Within r²SCAN+rVV10, tetragonal VNi3(101)/rhombohedral AgScO2(0001) (remark: this method failed a lab check: work of separation) is found to have an interfacial work of separation of 3.43 J/m².

Within HSE06 + SOC, the Al0.875In0.125P/Ga0.75In0.25P heterojunction (substrate: GaAs(001)) is found to have a band offset CBM(In0.25Ga0.75P) − CBM(In0.125Al0.875P) of 0.415 eV, a band offset VBM(In0.125Al0.875P) − VBM(In0.25Ga0.75P) of -0.445 eV, a calculated band gap of Al0.875In0.125P of 1.949 eV and a calculated band gap of Ga0.75In0.25P of 1.919 eV.